DFT results

Within SevenNet-0 (machine-learned potential), a (001)-oriented surface of MnP-type nickel monosilicide (t_film = 8.4 Å) is found to have a surface energy σ of 1.5 J m-2.